Computed values

| Compound | Space group | Case | Method | Remark | Result | experiment |
|---|---|---|---|---|---|---|
| RhTeBr | - | sheet | DFT-PBEsol | - | calculated widest gap near the Fermi level 1.021 eV; calculated gap between filled and empty levels 1.021 eV | - |
| β-strontium cyanamide | - | Ge replacing N, 1 out of 16 | N12-SX | - | calculated widest gap near the Fermi level 2.141 eV; calculated gap between filled and empty levels 0.000 eV; net spin moment of the cell 1 μB; largest spin moment on one atom 0.330 μB | - |
| MgCd4ZnTe6 | P3m1 | Tl substituting for Cd (site 3 of 4), 1 in 12 | r²SCANh | doubtful | calculated widest gap near the Fermi level 0.662 eV; net spin moment of the cell 0.997 μB | - |
| Al<sub>5</sub>P<sub>4</sub>Sb | I-4 | neutral Sb vacancy, 40-atom simulation cell | rev-vdW-DF2 | - | calculated widest gap near the Fermi level 0.838 eV; calculated gap between filled and empty levels 0.204 eV | - |
| Na<sub>2</sub>KAsI<sub>6</sub> | R3 | Zn replacing As, 1 out of 4 | LC-ωPBE | doubtful | calculated widest gap near the Fermi level 4.379 eV | - |
| ZrHf<sub>4</sub>S<sub>5</sub>Se<sub>5</sub> | P3m1 | - | SCAN0 | - | calculated widest gap near the Fermi level 1.920 eV; calculated gap between filled and empty levels 1.920 eV | - |
| Sn<sub>4</sub>AuRb<sub>3</sub> | Pmmn | - | DFT-HSE06 | - | calculated widest gap near the Fermi level 0.975 eV; calculated gap between filled and empty levels 0.975 eV | - |
| CuAu-type copper indium sulfide | - | - | DFT-HSE06 | - | calculated widest gap near the Fermi level 1.160 eV; calculated gap between filled and empty levels 1.160 eV | CuInS2 (chalcopyrite, I-42d): band gap 1.53 eV |